Q: What does r²SCAN give for AlP:Si (F-43m, [Si] = 1.5×10²¹ cm⁻³, 6.25% of the P sublattice) (ordered array of charge-neutral dopants, undoped r2SCAN cell parameters, dopant point group -43m) (remark: not checked against measurements)?
A: The avg. NN bond length at the Si atom is 2.416 Å, the Si displacement from the substitutional site is 0.00 Å and the average distance from the original host atom to its nearest neighbors before substitution is 2.372 Å.

Task: estimate the LC-ωPBE-D3(BJ)/SMD//B3LYP-D4 result for the NH3-promoted aqueous hydrolysis of Si(OH)3-H at the Si-H bond (3 extra explicit H2O, [etchant] = 1 M, associative pathway) (remark: this method missed its lab check).
Answer: Gibbs energy change ΔG for forming the prereaction complex from the separated reactants at 25 °C 20.7 kJ mol⁻¹, free energy of TS1 (Si–O formation with H transfer) relative to the isolated reactants at 25 °C 53.2 kJ mol⁻¹, G(first intermediate, adduct) − G(separated reactants) at 25 °C 45.2 kJ mol⁻¹, G(TS2) − G(separated reactants) for the Si–H bond-breaking step at 25 °C 78.3 kJ mol⁻¹, ΔG(IM2) relative to isolated reactants (bond cleaved, new group on central atom, T = 25 °C) 48.7 kJ mol⁻¹ and ΔG(TS3, H transfer) vs. separated reactants at 25 °C 50.6 kJ mol⁻¹

Q: What does HSE give for interstitial carbon close to the interface of SiO2 with the (11-20) face of 4H-SiC (depth 6.3 Å in 4H-SiC (interface 2), coordination 1C+2Si for q = +2, 1C+3Si for q = -2) (remark: one site in one model; this method missed its lab check)?
A: The fixed-geometry -1 → -2 level above the valence-band edge of 4H-SiC is 3.18 eV, the Franck-Condon shift in the final state of the -1 → -2 charge transition is 0.39 eV, the fixed-geometry -2 → -1 level above the valence-band edge of 4H-SiC is 2.34 eV, the Franck-Condon shift in the final state of the -2 → -1 charge transition is 0.45 eV and the ΔQ (-1/-2) is 1.1 amu^½ Å.

Q: What does r2SCAN+rVV10 give for Hf(NEtMe)4 adsorbed on GaN(0001), with NH2 on three in four of the top Ga atoms and NH3 on the rest (adsorbed as the whole molecule, 0.95 per square nanometre) (remark: not checked against measurements; the slab has an unscreened polarization field)?
A: The ΔE_ads (negative means binding) is -0.93 eV.

Task: estimate the optB88-vdW//rev-vdW-DF2 result for the reaction AlH2(acac)* → AlH(acac)* + H* on Mo(110) (acac: acetylacetonate) (remark: the same calculation in rev-vdW-DF2 missed its lab check).
Answer: ETS − EIS, with the adsorbed reactant as initial state 0.09 eV and ETS − E(gas-phase reactant) -3.30 eV

Task: estimate the harmonic transition-state theory on RPBE//rev-vdW-DF2 result for the surface reaction CH3CH(CH3)OH* → CH3C(CH3)OH* + H* over Rh(111) in the presence of 1.9 adsorbed acac groups per nm² (1.57 nm² cell, acac: acetylacetonate) (remark: the barrier may be too high, as the path starts above the reactants' lowest state; any barrier to entering the layer is left out; may be too fast, as any rise to the separated fragments isn't counted).
Answer: log10 of the unblocked reaction probability per gas-surface encounter at 300 °C (no blocking by the layer) -18.3

Q: What does r2SCAN-D4//ωB97X-D3(BJ) give for the gas-phase abstraction Nb((CH3)3CN)(N(CH3)2)3 + OH → Nb(CH3C(CH2)(CH3)N)(N(CH3)2)3 + H2O (remark: the same calculation in ωB97M-V missed its lab check on activation energies)?
A: The enthalpy of the doublet transition state relative to the separated reactants at 298 K is -39.3 kJ mol⁻¹.

Q: What does harmonic transition-state theory on optB88-vdW//rev-vdW-DF2 give for the reaction Si(CH3)2(N(CH3)2)* → Si(CH3)(N(CH3)2)* + CH3* on W(110) (remark: the same calculation in rev-vdW-DF2 missed its lab check on barriers)?
A: The log10 of the forward rate constant in s⁻¹ at 200 °C is 6.9, the log10 of the forward rate constant in s⁻¹ at 300 °C is 8.0, the log10 of the forward rate constant in s⁻¹ at 400 °C is 8.8 and the base-10 logarithm of the per-site reverse rate constant in s⁻¹ at 300 °C and unit coverages is 3.0.

Task: estimate the r2SCAN+rVV10 result for a parallel bilayer of GaSe with its upper layer shifted 1/6 of the cell's long diagonal from AbbA AbbA stacking (at +2% biaxial strain, sites lettered from the bottom, anions in capitals, AbbA BccB is at 1/3) (remark: not checked against measurements).
Answer: E − E(AbbA BccB) 46.40 meV per unit cell, perpendicular distance between facing atomic planes of neighbouring layers 3.667 Å and electrostatic potential offset between vacuum plateaus (top minus bottom) -2.4 mV

Task: estimate the DD-r2SCAN result for the Mg_Al-Hf_Al associate in corundum (alumina) (ground-state structure at each charge state q) (remark: its two charges lie on unlike sites or axes; not checked against measurements).
Answer: acceptor ionization energy (0/1−) 8.31 eV, pressure coefficient of the (0/-1) transition level relative to the valence band maximum 13 meV/GPa and pressure coefficient of the (0/-1) transition level relative to the conduction band, as depth below the CBM 37 meV/GPa

Q: What does r2SCAN on r2SCAN+rVV10 geometries give for a substrate-free ZrO2 film 6 cation layers thick, cut parallel to the (101) plane of the tetragonal P42/nmc crystal (indexed on a 3.6 × 3.6 × 5.2 Å cell, with 2 H2O taken up on each face, doped with 2 Y for Zr and 1 O vacancy per 45 Å² cell, dopants in the outermost cation layer) (remark: not checked against measurements; sensitive to the arrangement of H)?
A: The dopant-induced shift in the vacuum-level step ΔE_vac (dopant side minus far side) is -1.20 eV.

Q: What does HSE06-D3(BJ)//r2SCAN+rVV10 give for the reaction Zr(NMe2)4 → Zr(NMe2)3* + NMe2* (dissociative adsorption) on m-ZrO2(-111) surface, adsorbate-free (1.33 nm² supercell) (remark: r2SCAN+rVV10 missed its lab check on barriers; a higher saddle may lie on the way; a lower path may exist; other bonds change too; the saddle covers only a later part of the step)?
A: The intrinsic activation energy (adsorbed state to transition state) is 1.10 eV and the relative energy of the TS (separated reactants = 0) is -2.87 eV.

Q: What does rev-vdW-DF2 give for an ordered monolayer of the alcohol C12H26O (R-OH → RO* + ½ H2, R = dodecyl) on bare Ag(111) (remark: this kind of calculation missed its lab check)?
A: The packing density with the lowest energy per molecule among 3.97, 4.63 and 5.56 is 3.97 molecules/nm².

Task: estimate the r²SCAN result for an O atom (bonded to 3 In and 1 Ga at 2.08 to 2.28 Å) in a-InGaZnO (In:Ga:Zn = 3:1:1) (sample 5, generated by quenching, no defect introduced) (remark: such values missed their lab check; a learned potential made the glass).
Answer: ¹⁷O NMR quadrupolar coupling parameter C_Q 2.00 MHz and EFG asymmetry parameter η 0.60

Task: estimate the harmonic transition-state theory on r2SCAN+rVV10//rev-vdW-DF2 result for the reaction Cu(dmap)2* → Cu(CH3N(CH3)CH2C(CH3)O)(dmap)* + H* on Al/Cu-terminated η2-CuAl(001) (axes b < c < a) (dmap: 1-dimethylamino-2-propoxide) (remark: the same calculation in rev-vdW-DF2 missed its lab check on barriers; it probably has a faster way to split).
Answer: log10 of the forward rate constant in s⁻¹ at 200 °C -5.8, log10 of the forward rate constant in s⁻¹ at 300 °C -2.2, log10 of the forward rate constant in s⁻¹ at 400 °C 0.3, base-10 logarithm of the per-site reverse rate constant in s⁻¹ at 300 °C and unit coverages 3.8 and log10 γ at 300 °C, γ = reaction probability per gas-surface collision 0.0

Q: What does RPBE//rev-vdW-DF2 give for bond cleavage in AlH(CH3)2* yielding Al(CH3)2* and H* on the Al/Ir-terminated (110) facet of IrAl decorated with Ir adatoms at 15.6 nm⁻² (surface cell area 1.02 nm²) (remark: this method puts whole depositions too far uphill; a bond is so stretched that an adsorbate may be little more than its pieces; a pose with a barely broken bond is lower; an adsorbed state may be short-lived; it may split as it lands)?
A: The ΔE_rxn (species adsorbed separately) is -0.08 eV.